First-principles data

HISS gives an O vacancy with added 2 H near the interface of Al2O3 on 4H-SiC(0001) (0.8 Å inside the amorphous Al2O3 layer from interface 1, which it forms with the Si face ((0001)) of 4H-SiC) (remark: one site in one model; shallow levels aren't counted; the passivant doesn't stay bonded at the defect) an equilibrium charge state for EF = E_VBM of 4H-SiC of 4 e and a stable defect charge in the n-type limit (EF = E_CBM) of 4H-SiC of 0.00 e.
RPBE predicts that Ag transport along the Σ11 (113)/[1-10] symmetric tilt grain boundary in face-centred cubic Ir (remark: the same calculation in r2SCAN missed its lab check) has a segregation energy relative to the most stable site in bulk Ir (negative = favourable) of -0.43 eV.
harmonic transition-state theory on optB88-vdW//rev-vdW-DF2 predicts that the reaction AlH2(Cp)* → AlH2* + (Cp)* on Al/Cu-terminated θ-CuAl2(101) (remark: the same calculation in rev-vdW-DF2 missed its lab check on barriers; no saddle was found on the path) has a log10 of the rate constant of the forward reaction in s⁻¹ at 200 °C of 7.1, a log10 of the rate constant of the forward reaction in s⁻¹ at 300 °C of 8.2, a log10 of the rate constant of the forward reaction in s⁻¹ at 400 °C of 9.0, a log10 of the reverse rate constant in s⁻¹ at 300 °C, per site at unit coverages of 8.9 and a log10 of the reactive sticking coefficient at 300 °C of 0.0.
RPBE gives bcc Mo (perfect crystal) (tension normal to (431) at 0 K, lateral lattice fixed, no shear, smallest cell so no slip is possible, tensile stress positive) a normal stress at 0% strain of -0.2 GPa, a normal stress at 3% strain of 10.5 GPa, a normal stress at 6% strain of 18.8 GPa, a normal stress at 9% strain of 25.4 GPa, a normal stress at 12% strain of 30.4 GPa and a normal stress at 15% strain of 33.9 GPa.
PBE0-D3(BJ)//ωB97X-D3(BJ) (ωB97X-V for some structures) predicts that the reactant complex of the gas-phase ligand exchange RuHF4 + AlH3 → RuH2F3 + AlH2F (quartet) (remark: not checked against measurements) has an enthalpy minus the summed enthalpies of the isolated reactants, all at 298 K of -163.9 kJ mol⁻¹.
transition-state theory with Eckart tunneling on PBE0-D3(BJ)//ωB97X-D3(BJ) gives the gas-phase ligand exchange TaH3Cp2 + AlCl3 → TaH2Cp2Cl + AlHCl2 (remark: not checked against measurements; overstated, as the saddle lies below the reactants; the pair may be trapped as a complex) a log10 rate constant (cm3 molecule-1 s-1, 100 °C, high-P limit) of -17.5, a log10 rate constant (cm3 molecule-1 s-1, 200 °C, high-P limit) of -15.8, a log10 rate constant (cm3 molecule-1 s-1, 300 °C, high-P limit) of -15.3 and a log10 rate constant (cm3 molecule-1 s-1, 400 °C, high-P limit) of -15.3.
HSE06 ΔSCF on r2SCAN+rVV10 geometries predicts that an N atom (in C8H21N2Si; bonded to 2 C and Si) of reacted SiH2(NEt2)2 (split into C8H21N2Si (on N and Si) and H (on Si)) on bare β-Si3N4(0001) (coverage 0.67 per nm²) (remark: not checked against measurements; the surface is metastable, as it has a lower form; other products may be lower) has a N 1s binding energy shift with respect to N bonded to 2 C and Si in vapour-phase SiH2(NEt2)2 of 1.03 eV.
DFT (r2SCAN) predicts that a pair of substitutional Mn and P atoms on the Cu sublattice of copper (Fm-3m) (supercell size: 108 sites) (remark: not checked against measurements; only an order of magnitude, with no vibrational entropy) has a common logarithm of the equilibrium pair formation constant at 100 °C (pairs over the product of unbound solutes, each normalised per host atom, at infinite dilution) of 2.2 and a common logarithm of the equilibrium pair formation constant at 400 °C (pairs over the product of unbound solutes, each normalised per host atom, at infinite dilution) of 1.8.
RPBE on r2SCAN geometries gives Na migration by the vacancy mechanism in W2C (P-31m) (on W's site, paired with a vacancy of W) (remark: the same calculation in r2SCAN missed its lab check) an activation energy of diffusion at a fixed vacancy concentration of 3.12 eV.
r2SCAN molecular dynamics gives a primary W recoil in tungsten diselenide (2H phase, Se coordination 6, 150 atoms, 0 K, r2SCAN+rVV10 a and c, Miller-Bravais recoil direction [-1 0.5 0.5 0.29], 24° from the nearest bond, impact parameter 1.0 Å relative to the Se atom 2.3 Å ahead) (remark: not checked against measurements; from the kinematics of one head-on collision with a free atom) a minimum incident Xe ion energy to transfer the threshold displacement energy (any surviving defect) of 35.2 eV and a minimum incident electron energy to transfer the threshold displacement energy (any surviving defect) of 1270 keV.
transition-state theory with Eckart tunneling on CCSD(T)//ωB97X-D3(BJ) predicts that the homogeneous gas reaction Al(CH3)3 + NH2 → Al(CH2)(CH3)2 + NH3 (abstraction route) (remark: this method's rates of abstraction were about tenfold off measurements; overstated, as the saddle lies below the reactants) has a log10 rate constant (cm3 molecule-1 s-1, 100 °C, high-P limit) of -10.1, a log10 rate constant (cm3 molecule-1 s-1, 200 °C, high-P limit) of -10.6, a log10 rate constant (cm3 molecule-1 s-1, 300 °C, high-P limit) of -11.0 and a log10 rate constant (cm3 molecule-1 s-1, 400 °C, high-P limit) of -11.2.
RPBE on rescaled r2SCAN geometries gives a freestanding (0001) thin film (t = 1.28 nm) of tungsten carbide (P-6m2) (ordered array of 6.8 oxygen adatoms per nm² on the upper face of 9 atomic layers ending in tungsten on both sides) (remark: not checked against measurements) an energy of adsorption per oxygen atom from 1/2 O2, negative when bound, neglecting zero-point vibrations of -4.25 eV.